[DFT (r2SCAN)] rhombohedral Au1 Mg4 Pt2 (R-3m, No. 166): volume = 17.9 Å^3/atom
[DFT (r2SCAN)] tetragonal Hf1 Mn5 V4 (P4/mmm, No. 123): Js = 0.29 T, spin polarization at the Fermi level = -4 %